Calculated properties

r2SCAN+rVV10 predicts that SiMe3(NMe2) adsorbed on Mo(110), with half a layer of O in threefold hollows (2×1) (intact molecule, surface coverage 0.89 nm^-2) has a shortest N(adsorbate)-Mo(surface) bond length of 2.72 angstrom, a largest Δr(Si–N) upon adsorption of 0.093 angstrom and a largest Δr(C–N) upon adsorption of 0.028 angstrom.